DFT results

Within HSE06 + SOC, Cu2GeHgS2Te2 (Fmm2, orthorhombic) is found to have an undoped c-axis Seebeck coefficient at 300 K of -280 μV/K, an undoped c-axis Seebeck coefficient at 600 K of -206 μV/K and an undoped c-axis Seebeck coefficient at 900 K of -185 μV/K.

Within r²SCAN + SOC, ordered BeSiAs1.5P0.5 (C2, monoclinic) is found to have a S (undoped, highest-σ direction, 600 K) of -60 μV/K and a S (undoped, highest-σ direction, 900 K) of 9 μV/K.

Within r²SCAN + SOC, anti-Ruddlesden–Popper Bi2Ca4O (remark: The undoped crystal's own electrons and holes change the coefficient by 10 μV/K or more up to 10¹⁸ per cm³ at 900 K, and the second set's often at heavier doping and lower temperature too. Those values hang on the gap, and on giving electrons and holes the same relaxation time. r2SCAN usually makes a gap too narrow. HSE06 gives these bands a gap of 0.87 eV) is found to have a 600 K thermoelectric power (TEP) without doping of -1 μV/K and a 900 K thermoelectric power (TEP) without doping of 10 μV/K.

NSSn (P21/c, monoclinic) was studied in r²SCAN + SOC, where its 900 K thermoelectric power (TEP) without doping equals -53 μV/K.

CsS4Sb2 (P-1, triclinic) was studied in r²SCAN + SOC, where its zero-doping Seebeck coefficient at 900 K in the second most conductive principal direction equals 239 μV/K and its Seebeck coeff. (intrinsic, 3rd most conductive direction, 900 K) equals -69 μV/K.

AsBiSe3 (P21/m, monoclinic) was studied in HSE06 + SOC, where its 300 K thermoelectric power (TEP) without doping equals -430 μV/K.

Within HSE06 + SOC, SrCd2P2 (P-3m1) is found to have a 900 K thermoelectric power (TEP) without doping of -395 μV/K.

Within HSE06 + SOC, Bi2Ge3S6 (C2/m, monoclinic) is found to have a Seebeck coeff. (intrinsic, 3rd most conductive direction, 300 K) of 284 μV/K, a Seebeck coeff. (intrinsic, 3rd most conductive direction, 600 K) of 332 μV/K and a Seebeck coeff. (intrinsic, 3rd most conductive direction, 900 K) of 297 μV/K.

In2Se3 (P-3m1) was studied in HSE06 + SOC, where its 300 K thermoelectric power (TEP) without doping equals -464 μV/K.

Within HSE06 + SOC, Al3As2CuSe2 (P-4m2, tetragonal) is found to have an intrinsic S_aa(900 K) of -516 μV/K and an undoped c-axis Seebeck coefficient at 900 K of -614 μV/K.

Within r²SCAN + SOC, CaCuSSe2Y (Cmcm, orthorhombic) is found to have an intrinsic Seebeck coefficient along the b axis at 600 K of -198 μV/K.

Bi2SeTe2 (P21/m, monoclinic) was studied in HSE06 + SOC, where its zero-doping Seebeck coefficient at 600 K in the second most conductive principal direction equals -28 μV/K.

Within HSE06 + SOC, HgCd2O3 (Imm2) is found to have a 300 K thermoelectric power (TEP) without doping of -399 μV/K, a 600 K thermoelectric power (TEP) without doping of -191 μV/K and a 900 K thermoelectric power (TEP) without doping of -133 μV/K.

Within HSE06 + SOC, RbC8 (Fddd) is found to have an undoped c-axis Seebeck coefficient at 300 K of -2 μV/K, an undoped c-axis Seebeck coefficient at 600 K of -5 μV/K and an undoped c-axis Seebeck coefficient at 900 K of -7 μV/K.

Zr2FePdBi2 (I-42d) was studied in HSE06 + SOC, where its intrinsic S_aa(600 K) equals -126 μV/K, its intrinsic S_aa(900 K) equals -83 μV/K, its undoped c-axis Seebeck coefficient at 600 K equals -570 μV/K and its undoped c-axis Seebeck coefficient at 900 K equals -377 μV/K.

LuTe2Tl (R-3m, rhombohedral) was studied in HSE06 + SOC, where its intrinsic S_aa(900 K) equals -3 μV/K.

Within r²SCAN + SOC, Mg3NP (P4/mbm, tetragonal) is found to have an intrinsic S_aa(900 K) of -156 μV/K.

Ge2PtY (Immm, orthorhombic) was studied in r²SCAN + SOC (remark: The undoped crystal's own electrons and holes change the coefficient by 10 μV/K or more up to 10²¹ per cm³ at 300 K, up to 10²¹ at 600 K and up to 10²¹ at 900 K, and the second set's often at heavier doping and lower temperature too. Those values hang on the overlap, and on giving electrons and holes the same relaxation time. HSE06 gives these bands no gap), where its intrinsic S_aa(300 K) equals 7 μV/K, its intrinsic Seebeck coefficient along the b axis at 300 K equals 7 μV/K, its intrinsic Seebeck coefficient along the b axis at 600 K equals 7 μV/K and its intrinsic Seebeck coefficient along the b axis at 900 K equals 6 μV/K.

Within r²SCAN + SOC, AlLa2N3 (C2/c, monoclinic) is found to have a S (undoped, highest-σ direction, 900 K) of -655 μV/K, a zero-doping Seebeck coefficient at 900 K in the second most conductive principal direction of -833 μV/K and a Seebeck coeff. (intrinsic, 3rd most conductive direction, 900 K) of 96 μV/K.

Within HSE06 + SOC, Ba8Bi4F2O (I4/mmm, tetragonal) is found to have an undoped c-axis Seebeck coefficient at 300 K of 710 μV/K.

Within r²SCAN + SOC, B2O4Pd (I-42d, tetragonal) (remark: The undoped crystal's own electrons and holes change the coefficient by 10 μV/K or more up to 10¹⁹ per cm³ at 900 K, and the second set's often at heavier doping and lower temperature too. Those values hang on the gap, and on giving electrons and holes the same relaxation time. r2SCAN usually makes a gap too narrow. HSE06 gives these bands a gap of 2.92 eV; The holes are so heavy that they may hop rather than move in bands, which the calculation assumes) is found to have an undoped c-axis Seebeck coefficient at 900 K of -28 μV/K.

SrCaZnSb2 (Cmc21) was studied in r²SCAN + SOC (remark: The undoped crystal's own electrons and holes change the coefficient by 10 μV/K or more up to 10¹⁹ per cm³ at 600 K and up to 10¹⁹ at 900 K, and the second set's often at heavier doping and lower temperature too. Those values, of which some even have their sign reversed, hang on the gap, and on giving electrons and holes the same relaxation time. r2SCAN usually makes a gap too narrow. HSE06 gives these bands a gap of 0.42 eV), where its 300 K thermoelectric power (TEP) without doping equals -21 μV/K.

Within HSE06 + SOC, Heusler LiAg2In (Fm-3m) is found to have a 300 K thermoelectric power (TEP) without doping of 0 μV/K, a 600 K thermoelectric power (TEP) without doping of 1 μV/K and a 900 K thermoelectric power (TEP) without doping of 1 μV/K.

alpha-P2Zn (P43212, tetragonal) was studied in r²SCAN + SOC, where its 900 K thermoelectric power (TEP) without doping equals 34 μV/K.